DFT results

first transition state in the aqueous cleavage of the Ge-H bond of Ge(SiH3)3-H (a cluster model of SiGe) by NH2O⁻, 3 further explicit waters, etchant at 1 mol/L, associative path; at this point: Ge-O forms by ωB97M-V/SMD//B3LYP-D4 => Ge–H(leaving group) Wiberg bond index 0.94, partial charge on the central Ge from IAO population analysis 0.01 e, IAO charge on the leaving H -0.07 e, Wiberg bond order (WBO) of the forming germanium–oxygen bond 0.11
transition state in the aqueous cleavage of the Ge-H bond of Ge(SiH3)3-H (a cluster model of SiGe) by HF with H3O⁺, 3 further explicit waters, etchant at 1 mol/L, its parts already together, direct path with no adduct; at this point: Ge-F forms, Ge-H breaks and 3 H transfers by ωB97M-V/SMD//B3LYP-D4 => Ge–H(leaving group) Wiberg bond index 0.40, partial charge on the central Ge from IAO population analysis 0.12 e, IAO charge on the leaving H -0.14 e, Wiberg bond order (WBO) of the forming germanium–fluorine bond 0.20